According to r2SCAN + SOC + Boltzmann transport with a constant mean free path, Tl<sub>3</sub>Ca (Pm-3m, no. 221) (r2SCAN structure) (remark: the same calculation in r2SCAN missed its lab check) has an effective carrier density derived from the magnitude of the averaged Hall coefficient at 295 K of 2.51 ×10²² cm⁻³ and a Hall mobility per nanometre of carrier mean free path (T = 295 K) of 1.56 cm2/V·s.
According to HSE06-D3//r2SCAN+rVV10, aniline adsorbed on hydroxylated α-Al2O3(0001), with 15.3 bridging OH per nm² (coverage 0.73 per nm², intact) (remark: not checked against measurements) has an adsorbate binding energy E<sub>b</sub> (more negative = stronger binding) of -0.82 eV.
At the harmonic transition-state theory on rev-vdW-DF2 level, RuHCl3* → RuCl3* + H* on the Al-terminated RuAl(100) surface (remark: this method missed its lab check on barriers; a bond is so stretched that an adsorbate may be little more than its pieces) shows a log10(k<sub>rev</sub>/s⁻¹) at 300 °C, per site at unit coverages of 8.9.
According to HSE06, Na on the Sn site in rutile SnO<sub>2</sub> (P4<sub>2</sub>/mnm, no. 136) (remark: this charge state isn't settled) has a nearest-neighbour distance d<sub>NN</sub> of Na (neighbour: O), charge +1 of 2.15 Å, a sodium displacement from the lattice site in the +1 charge state of 0.00 Å, a nearest-neighbour distance d<sub>NN</sub> of Na (neighbour: O), charge 0 of 2.05 Å, a sodium displacement from the lattice site in the 0 charge state of 0.33 Å, a nearest-neighbour distance d<sub>NN</sub> of Na (neighbour: O), charge -1 of 2.18 Å and a sodium displacement from the lattice site in the -1 charge state of 0.01 Å.
According to ωB97M(2)//PBE0-D3(BJ), the gas-phase reaction GeF4(py) → GeF4 + pyridine (py: pyridine) (remark: not checked against measurements) has a bond dissociation enthalpy, ΔH_298 of 75.3 kJ mol⁻¹.
At the r2SCAN level, NiSi<sub>2</sub> (Fm-3m, no. 225) (r2SCAN structure) shows an average Fermi velocity of 8.10 ×10⁵ m/s.
According to r2SCAN+rVV10//rev-vdW-DF2, cyclo[CCH<sub>2</sub>CH<sub>2</sub>CCHCH<sub>2</sub>CH<sub>2</sub>CH]* + O* → cyclo[CCCH<sub>2</sub>CH<sub>2</sub>CCHCH<sub>2</sub>CH<sub>2</sub>]* + OH* on Ir(211) (remark: not checked against measurements) has an energy of reaction with all species adsorbed separately of -0.73 eV.
At the r2SCAN-D4/SMD//B3LYP-D4 with 12 explicit outer waters level, the reaction [NbO(OH)3(H2O)2] + C2H4O2 ⇌ [NbO(C2H3O2)(OH)2(H2O)] + 2 H2O in aqueous solution (ligand, in any protonation state: acetate) (remark: not checked against measurements, and ωB97M-V/SMD's mean absolute error on binding constants is 1.8 log units) shows a log10(K<sub>eq</sub>) at T = 25 °C of 0.6.
According to HSE06 ΔSCF on r2SCAN+rVV10 geometries, a Pt atom (in C2H6Pt; bonded to 2 C, and to 2 Si of the surface) of reacted Pt(MeCp)Me3 (split into C8H13Pt (on Si) and CH3 (on Si)) on bare Si(100) in the p(2×2) buckled-dimer reconstruction (coverage 0.85 per nm²) (remark: not checked against measurements; other products may be lower; less sure for a transition metal in a compound) has a core-level Pt 4f7/2 binding-energy shift (relative to Pt bonded to 8 C in gaseous Pt(MeCp)Me3) of -1.29 eV.
According to ωB97M-V//ωB97X-D3(BJ), the gas-phase dissociation HfMeCl3⁺ → HfMeCl2 + Cl⁺ (remark: not checked against measurements) has a D(0 K) of 8.59 eV.
According to RPBE, Cu self-diffusion along the Σ9 (114)[1-10] symmetric tilt grain boundary in fcc Cu (remark: the same calculation in r2SCAN missed its lab check) has an E<sub>m</sub> of the Cu vacancy along [1-10] of 0.24 eV, an E<sub>m</sub> of the Cu vacancy along [22-1] of 0.52 eV, an activation energy for Cu self-interstitial migration along [1-10] of 0.30 eV and an activation energy for Cu self-interstitial migration along [22-1] of 0.43 eV.
According to r2SCAN+rVV10, the reaction [C4H7O]* + Mo(PhEt)2 → [C4H7O]Mo(PhEt)* + PhEt (Mo(PhEt)2 = bis(ethylbenzene)molybdenum) at a full inhibitor layer of butanal (bound by butanal → C4H7O* + ½ H2; 5.9 per nm²), less one molecule per cell, on bare Mo(110) (1.54 nm² cell) (remark: not checked against measurements; from a constrained structure, not a true saddle; the true top may be higher) has a saddle-point energy relative to the isolated reactants of 2.65 eV and an activation barrier from the adsorbed state of 3.33 eV.
According to r2SCAN+rVV10, the reaction Hacac → C5H7O2* + H* (by C-H scission; Hacac = acetylacetone (enol)) on clean (0001) facet of Ru (1.01 nm² cell) has a d<sub>TS</sub>(C–H) of the bond cleaved in the reaction of 1.39 Å, a lower bound on the imaginary frequency of the transition state of 690 cm^-1 and a ZPE(TS) − ZPE(separated reactants) of -0.16 eV.
At the PBEsol ΔSCF on r2SCAN geometries level, O on Se's site next to interstitial H in 2H-WSe2 (P63/mmc) (2H polytype, at the measured lattice, charge +1, atom: W with 1 O at 2.19 Å and 5 Se at 2.51 to 2.53 Å, 2.2 Å from the defect) (remark: such values missed their lab check, which had only other elements) shows a W 4f core-level shift (CLS) referenced to the ideal bulk crystal of 0.66 eV.
At the DD-r2SCAN level, Te on the O site in baddeleyite-type HfO<sub>2</sub> (on the O site with 4 Hf neighbours at a mean 2.20 Å, net spin 1 μB at charge +3 and 0 μB at charge +2, in a metastable form at charge +2) (remark: it has rearranged away from the named sites; one charge is never the lowest (negative U)) shows a configuration coordinate displacement ΔQ for the +3/+2 transition of 3.51 amu^½ Å and a largest single-atom relaxation between charge states +3 and +2 of 0.26 Å.
At the HSE06 ΔSCF on r2SCAN+rVV10 geometries level, a C atom (bonded to 3 H and N; one of 2 alike) of intact adsorbed SiMe3(NMe2) on bare amorphous InGaZnO4 (coverage 0.86 per nm²) (remark: its lab check passed, but had no case like this; one small patch, and a learned potential made the glass) shows an E<sub>B</sub>(C 1s) (adsorbate-free surface E<sub>vac</sub> = 0, calibrated to one experimental line) of 291.63 eV.
According to ωB97M-V//ωB97X-D3(BJ), the gas-phase dissociation MoO2(NEt2)⁺ → MoO(NEt2)⁺ (rearranged) + O (remark: not checked against measurements) has a D(0 K) of 5.19 eV.
According to scalar-relativistic PBE0, an isolated Sn⁰–Hf⁰ atom pair (lowest electronic state found, head-on collision, by centre-of-mass energy) (remark: not checked against measurements; lacks spin-orbit coupling, which matters here) has a r<sub>min</sub> at 1 eV of 2.071 Å, a r<sub>min</sub> at 3 eV of 1.971 Å, a r<sub>min</sub> at 10 eV of 1.774 Å, a r<sub>min</sub> at 30 eV of 1.531 Å and a r<sub>min</sub> at 100 eV of 1.238 Å.
According to RPBE, Al on Ti's site in TiSi (Pnma) (remark: not checked against measurements) has an E<sub>f</sub> − E<sub>f</sub>,min for Al sites, Ti-rich limit bounded by zero native defect formation energy of 4.45 eV, an E<sub>f</sub> − E<sub>f</sub>,min for Al sites, Si-rich limit bounded by zero native defect formation energy of 0.00 eV and a relative formation energy of Al (most stable site = 0) at chemical potentials midway between the two limits of 1.25 eV.
According to rev-vdW-DF2, the reaction CH2OH* → CHOH* + H* on Al/Ni-terminated NiAl(110) has a C-H separation at the saddle point for the dissociating bond of 1.74 Å, a magnitude of the imaginary vibrational wavenumber at the saddle point, slab kept rigid of 749 cm^-1, a net atomic Bader charges summed over the adsorbate in the transition state of -1.07 e and a ZPE correction to E<sub>a</sub>,fwd of -0.15 eV.
At the PBEsol + Boltzmann transport with a constant mean free path level, Pd<sub>2</sub>BaAs<sub>2</sub> (I4/mmm, no. 139) (r2SCAN structure) (remark: not checked against measurements) shows a three-axis-averaged transverse orbital Δρ/ρ(0) at Bℓ = 100 T nm (ℓ the mean free path) of 5.2 %, a three-axis-averaged transverse orbital Δρ/ρ(0) at Bℓ = 1000 T nm (ℓ the mean free path) of 78 %, a longitudinal orbital magnetoresistance Δρ/ρ at Bℓ = 100 T nm, averaged over three axes of 2.0 % and a longitudinal orbital magnetoresistance Δρ/ρ at Bℓ = 1000 T nm, averaged over three axes of 26 %.
At the r2SCAN+rVV10//rev-vdW-DF2 level, the reaction SiBr3Cl* → SiBr2Cl* + Br* on Si-terminated tetragonal WSi2(112) (remark: the same calculation in rev-vdW-DF2 missed its lab check) shows an activation barrier relative to the adsorbed reactant of 0.44 eV and a transition-state energy relative to the gas-phase reactant of -0.10 eV.
According to r2SCAN, Cu on the Zn site complexed with Si on the Zn site in ZnO (charge +1) has a net Bader charge of one oxygen atom located 3.4 Å from the center of the defect, for the lower-valued of 2 kinds of site there of -1.49 e, a Bader charge of one O atom 3.4 Å from the defect center (higher value of the 2 types at that distance) of -1.23 e, a Zn Bader charge (one atom, 3.5 Å from the defect center) of 1.28 e, a Zn Bader charge (one atom, 3.6 Å from the defect center) of 1.28 e, a Zn Bader charge (one atom, 3.9 Å from the defect center) of 1.27 e and a Zn Bader charge (one atom, 4.0 Å from the defect center) of 1.26 e.
According to LAK on r2SCAN geometries, an In atom (neighbours O at 2.09, 2.10, 2.12, 2.23 and 2.36 Å; nearest metal In at 3.07 Å; 4.68 Å from the defect) at an O vacancy (charge +1; the missing O was bonded to 3 In and 1 Ga; nearest metals Ga at 1.8 Å, In at 2.3 Å, In at 2.4 Å, In at 3.2 Å and In at 3.7 Å) in indium gallium oxide (amorphous, 3 In per 1 Ga) (remark: not checked against measurements; a learned potential made the glass; it may ionize in a larger cell; the isotropic part lacks core polarization; this form is never the stable one in HSE06) has an isotropic hyperfine parameter a for In-115 of 110 MHz, a ¹¹⁵In hyperfine coupling tensor principal component (smallest in magnitude) of 106 MHz, a principal ¹¹⁵In hyperfine coupling constant of intermediate magnitude of 107 MHz and a largest-magnitude principal value of the ¹¹⁵In hyperfine tensor of 116 MHz.